aminated monoclinic HfO2(001), with 3.8 bridging NH2 and 3.8 bridging OH per nm², MoF6 adsorbed, 1.06 nm² cell | r²SCAN+rVV10 (remark: not checked against measurements; includes a surface proton's move; the slab has a lower form) | molecular adsorption energy (negative if bound): -1.52 eV
clean TiN (100) facet, TiBr4 adsorbed, A = 1.16 nm² per cell | optB88-vdW//r²SCAN+rVV10 (remark: not checked against measurements) | molecular adsorption energy (negative if bound): -3.95 eV
clean tungsten (110) surface, tetrakis(dimethylamido)hafnium adsorbed on a full inhibitor layer of 1-hexene (bound by BuCHCH2 → C6H11* + ½ H2; 3.4 per nm²), A = 1.48 nm² per cell | rev-vdW-DF2//r²SCAN+rVV10 (remark: not checked against measurements) | molecular adsorption energy (negative if bound): -0.78 eV